Crystal & Case & Theory & Remark & Result \\
\hline
the gas-phase dissociative electron attachment e⁻ + WO2S → WO2⁻ + S & - & r²SCAN-D4//ωB97X-D3(BJ) & not checked against measurements & thermodynamic threshold energy at 0 K 2.54 eV \\
Al adatom on freestanding pristine 1H-WSe$_{2}$ monolayer, biaxially stretched by 2% & - & rev-vdW-DF2 on r²SCAN+rVV10 geometries & not checked against measurements; the saddle is unconfirmed & penetration barrier through the sheet from the landing site 1.87 eV \\
PSG with a 1:8 P:Si atomic ratio (modeled as Si$_{32}$P$_{4}$O$_{74}$) & reaction Si-O + HCl → Si-Cl + H-O of one molecule with one Si-O bond, once the molecule has reacted with one 1.63 Å bond between the attacked Si (bonded to 4 O) and the leaving O (bonded to 2 Si, bond angle 127°), selected for its low transition state & r²SCAN+rVV10 & the glass is a bond-switching model & Si–O distance for the scissile bond (attacked to departing atom) 2.73 Å; distance between the attacked Si and the Cl of the molecule 2.07 Å; r(Cl_mol···H_transferred) 2.27 Å; distance between the leaving O and the transferred H 0.97 Å \\
oxygen-doped wurtzite Al$_{0.83}$Sc$_{0.17}$N (6.25% of the anion sites) with 2.08% compensating cation vacancies & no applied stress, one SQS realization with cell contents Al$_{39}$Sc$_{8}$N$_{45}$O$_{3}$ & PBEsol & not checked against measurements & cell length a 3.189 Å; unit-cell dimension along the c axis 4.977 Å \\